Cr5Te4Se4 [C2/m, monoclinic] | HSE06 | computed band gap: 0.00 eV
BaCoSbO5 [C2/c] | HSE06 | computed band gap: 2.94 eV
Tl2UGeSe4 [P2/m, monoclinic] | r2SCAN+rVV10 | computed band gap: 0.57 eV
TaRu2 [Cmmm, orthorhombic] | r2SCAN | computed band gap: 0.00 eV
PbCo(SeO4)2 [C2/m] | HSE06 | computed band gap: 4.32 eV
CsGaH [C2/m, monoclinic] | HSE06 | computed band gap: 0.00 eV
C9H7AgBF4N7 [P2_1/m, monoclinic] | HSE06 | computed band gap: 3.18 eV
C12H9BrCl3NO [P-1, triclinic] | HSE06 | computed band gap: 4.38 eV
KErS2 [R-3m] | HSE06 (remark: 4f levels left out) | computed band gap: 3.26 eV
KVBr3 [P63/mmc] | HSE06 | computed band gap: 4.06 eV
NiV2F12 [P-1, triclinic] | r2SCAN+U+rVV10 | computed band gap: 2.42 eV
Li3SmAs2 [P-3m1] | r2SCAN (remark: 4f levels left out) | computed band gap: 0.36 eV